Hf3Sb2S3 (P-62m)
functional: MACE-MPA-0 (machine-learned potential)
formation energy: -0.97 eV/atom